Formula	Symmetry	Functional	Volume [Å³/atom]
Al3CuNiCo	P4mm, no. 99	DFT (PBEsol)	12.0